First-principles data

ordered Ge₀.₅Sn₀.₅S₀.₅Se₀.₅ (space group No. 25) | LDA | calculated smallest direct gap 0.525 eV
SiH₄ (space group No. 217), -1.6% (111) biaxial strain | optPBE-vdW | calculated smallest direct gap 6.989 eV
Mg₂ZrGeN₄ (space group No. 10), fixed Mg₂ZrSnN₄ cell | HSE06 | calculated smallest direct gap 1.220 eV
Sc₂AlBN₄ (space group No. 187) | vdW-DF3-opt1 | calculated smallest direct gap 0.517 eV
C₁₂H₁₈As₂O₅ (space group No. 1), at 1.5 GPa | rev-vdW-DF2 | calculated smallest direct gap 1.394 eV
ordered Ti₀.₅Zr₀.₅S₁.₇₅Se₀.₂₅ (space group No. 156) | HSE06+D3(BJ) | calculated smallest direct gap 0.784 eV | median ħω of optical transitions 3.765 eV
MgCdZnHgTe4 (space group Pmm2), +2% uniaxial strain along [010] | r²SCAN | calculated smallest direct gap 1.044 eV
C₆H₈B₂O₄ (space group No. 2), -1.2% (010) biaxial strain | r²SCAN+D4 | calculated smallest direct gap 3.747 eV
InGa₃Al₂N₆ (space group No. 21), -1% (001) biaxial strain | evGW0@PBEsol | calculated smallest direct gap 3.027 eV
GeH₄ (space group No. 15), at 2 GPa | HSE06+D3(BJ) | calculated smallest direct gap 6.890 eV
ScGe₂SbTe₅ (space group No. 156) | LDA | calculated smallest direct gap 0.515 eV
SbGaO₂Se (space group No. 99), -0.75% (001) biaxial strain | PBEsol+D3(BJ) | calculated smallest direct gap 1.752 eV
InGa₂Al₃As₆ (space group No. 156) | WC | calculated smallest direct gap 0.516 eV
wurtzite ZnPo | r²SCAN0 | calculated smallest direct gap 1.455 eV
YScInN₃ (space group No. 44), -1.5% [001] uniaxial strain | HSE06 | calculated smallest direct gap 2.851 eV
C₂H₂Cl₄ (space group No. 14), at 2 GPa | r²SCAN+rVV10 | calculated smallest direct gap 5.292 eV